Calculated properties

[HSE06 on r2SCAN geometries] amorphous InGaZnO4 of low density (4.75 g/cm³), Zn atom (bonded to 4 O; 3.23 Å from the defect) at an O vacancy holding one H (charge +1; as H on metal; the missing O was bonded to 2 In and 1 Ga; nearest metals Ga at 1.8 Å, In at 2.3 Å, In at 2.4 Å, Ga at 3.3 Å and Zn at 3.4 Å) (remark: such values missed their lab check; a learned potential made the glass): C_Q(⁶⁷Zn) = 21.8 MHz
[BEEF-vdW on rescaled rev-vdW-DF2 geometries] substitutional As at the Ni site 3.8 Å below the Si-terminated NiSi2(111) surface (remark: the same calculation in rev-vdW-DF2 missed its lab check on pure metals): substitution energy of As for Ni (As referenced to gas-phase AsH3 minus 3/2 H2, Ni to ferromagnetic bulk Ni) = 3.39 eV
[r2SCAN molecular dynamics] silica, struck O lattice atom, low-quartz structure, struck atom bound to 2 Si, 0 K box of 180 atoms, launched away from one neighbour ca. 3° off their bond line, 43° off a direct hit on a bonded atom and 109° off the c axis, Si lying 1.2 Å ahead at a lateral offset of 1.1 Å: largest single-atom E_kin excluding the struck atom, following a recoil of 11.9 eV = 1.8 eV, largest single-atom E_kin excluding the struck atom, following a recoil of 14.3 eV = 2.1 eV, largest single-atom E_kin excluding the struck atom, following a recoil of 17.2 eV = 2.3 eV, largest single-atom E_kin excluding the struck atom, following a recoil of 18.8 eV = 2.5 eV, largest single-atom E_kin excluding the struck atom, following a recoil of 20.6 eV = 2.6 eV
[PW6B95-D3(BJ)//ωB97X-D3(BJ)] gas-phase reaction CoCp(CO) + Si(OH)(NH2)3 → CoH(OSi(NH2)3)Cp(CO), second reactant: a molecular model of a silanol on nitride; surface modeled: silicon nitride (remark: not checked against measurements): activation enthalpy ΔH‡ at 298 K for the singlet pathway from isolated reactants = 101.8 kJ/mol
[rev-vdW-DF2] a 4-layer stack of H-MoTe2 in AbA BcB CbC BaB stacking, sites lettered from the bottom, anions in capitals (remark: not checked against measurements): change in average atomic-site electrostatic potential from layer 1 to layer 2 (numbered from the bottom up) = -45.4 mV, change in average atomic-site electrostatic potential from layer 2 to layer 3 (numbered from the bottom up) = -3.7 mV, change in average atomic-site electrostatic potential from layer 3 to layer 4 (numbered from the bottom up) = -64.1 mV
[r2SCAN+rVV10 on rescaled PBEsol geometries] tungsten (Im-3m, No. 229), surface step with line direction [1-10] on the (110) plane, non-reconstructed (7 7 -2) vicinal slab, 1 ML step height, 11.1 Å terrace width (remark: such dipoles came out smaller than the few measured ones): step-induced dipole moment μ per edge repeat (μ > 0 lowers the work function) = 0.416 D
[LAK on r2SCAN geometries] amorphous In-Zn oxide (In:Zn = 1:3), O atom (neighbours Zn at 1.93 Å (which has 4 O), Zn at 1.98 Å (4 O), Zn at 2.05 Å (4 O), In at 2.22 Å (6 O); 2.14 Å from the defect) at an O vacancy (charge +2; the missing O was bonded to 3 In and 1 Zn; nearest metals Zn at 1.7 Å, In at 2.6 Å, In at 2.7 Å, In at 2.8 Å and Zn at 3.2 Å) (remark: such values missed their lab check; a learned potential made the glass; includes a lasting rearrangement of the glass): ¹⁷O C_Q = 2.02 MHz, quadrupole asymmetry parameter η = 0.47
[r²SCAN] monoclinic hafnium oxide, N substituting for O (N_O), O site with Hf coordination number 3 and average bond distance 2.08 Å, supercell moment 0 μB for charge +3, 1 μB for charge +2, metastable atomic arrangement for charge +3 (remark: one charge is never the lowest (negative U); a lower electronic state was found; one charge would lose its carrier to a band; the host also self-traps holes; such barriers missed their lab check, and real ones can be far lower): E_b,p (classical, CC diagram, q = +2 before capture) = 0.35 eV
[optB88-vdW//rev-vdW-DF2] reaction Al(CH3CH(CH2)CH3)2* + Co(tmeda)Cl2* → Al(CH3CH(CH2)CH3)2Cl* + Co(tmeda)Cl* on Al/Co-terminated CoAl(110), tmeda: tetramethylethylenediamine (remark: this method puts whole depositions too far uphill): reaction energy with each species adsorbed separately = -0.64 eV
[rev-vdW-DF2] P2 adsorbed on Si-terminated PtSi(011) (axes b < a < c) (remark: this method missed its lab check): formation energy w.r.t. PH3(g) + H2(g) = -1.06 eV
[BEEF-vdW on rev-vdW-DF2 geometries] bare GaN(10-10), ordered monolayer of the thiol C8H18S (R-SH → RS* + H*, R = octyl, H* on a surface anion), 4.06 molecules per nm², 2 per cell (remark: not checked against measurements): per-molecule reaction energy ΔE_r (from the uncoated surface and gaseous reactant, ΔE_r < 0 favorable) = -2.92 eV
[r²SCAN] Nb at a Σ3(110) twist GB in bcc Mo, area per solute atom of 0.84 nm² (remark: this method missed its lab check): E_seg,min (from a bulk Mo substitutional site, negative if bound) = 0.05 eV